Simulation summary

At the rev-vdW-DF2 level, Mo(acac)2 + O → Mo(CH3C(O)CC(CH3)O)(acac) + OH (all species adsorbed on Mo(110)) (acac: acetylacetonate) (remark: this method missed its lab check; the barrier may be too low, as DFT didn't follow the whole path) shows an activation energy relative to the separately adsorbed reactants of 1.66 eV.
At the RPBE//rev-vdW-DF2 level, the reaction hfac* + O* → CF3C(O)CC(CF3)O* + OH* on Ru(0001) (hfac: hexafluoroacetylacetonate) (remark: a much lower path may exist) shows an activation energy relative to the separately adsorbed reactants of 1.57 eV.
At the RPBE//rev-vdW-DF2 level, the reaction OCHNCHO* + O* → OCHNCO* + OH* on Cu(111) shows an activation energy relative to the separately adsorbed reactants of 1.71 eV.
At the r2SCAN+rVV10//rev-vdW-DF2 level, the reaction Al(CH3CH(CH2)CH3)* + H* → Al* + CH3CH(CH3)CH3* on Al-terminated Al3Ti(110) (remark: the same calculation in rev-vdW-DF2 missed its lab check) shows an activation energy relative to the separately adsorbed reactants of 1.80 eV.
According to optB88-vdW//rev-vdW-DF2, the reaction CH2CHCH2* + O* → CH2CCH2* + OH* on Ir(211) (remark: the same calculation in rev-vdW-DF2 missed its lab check; a much lower path may exist) has an activation energy relative to the separately adsorbed reactants of 2.26 eV.
At the rev-vdW-DF2 level, the reaction CH2CH* + O* → C2H2* + OH* on Rh(211) (remark: this method missed its lab check) shows an activation energy relative to the separately adsorbed reactants of 1.13 eV.
According to RPBE//rev-vdW-DF2, the surface reaction AlCl3(ads) + ScCl3(ads) → AlCl4(ads) + ScCl2(ads) on Al/Sc-terminated Al3Sc(111) (remark: only an estimate, as no saddle converged; further bonds break past the saddle; the top lies below the separated reactants or products) has an activation energy relative to the separately adsorbed reactants of 0.65 eV.
According to RPBE//rev-vdW-DF2, the surface reaction Al(C2H5)3* + Ti(CH3)Cl3* → Al(C2H5)3Cl* + Ti(CH3)Cl2* on the Al-terminated γ-TiAl(110) surface (remark: the saddle is only one stage's, and another may be higher; DFT didn't follow the whole path) has an activation energy relative to the separately adsorbed reactants of 0.45 eV.
According to optB88-vdW//rev-vdW-DF2, the reaction SiCl* + H* → HCl* + Si* on Si-terminated tetragonal MoSi2(112) precovered with 7.3 Si per nm² (1.24 nm² surface supercell) (remark: the same calculation in rev-vdW-DF2 missed its lab check on clean surfaces' barriers; the surface itself rearranges; the layer rearranges into a lower form than its reference; the barrier may be too high, as the path starts above the reactants' lowest state; the search may have missed a lower arrangement of the layer) has an activation energy relative to the separately adsorbed reactants of 2.01 eV and a reverse activation barrier from the separately adsorbed products of 0.46 eV.
At the RPBE//rev-vdW-DF2 level, the surface reaction AlCl3(ads) + CoCl2(ads) → AlCl4(ads) + CoCl(ads) on Al/Co-terminated CoAl(110) (remark: may include the slab's own magnetism; only an estimate, as no saddle converged) shows an activation energy relative to the separately adsorbed reactants of 1.08 eV.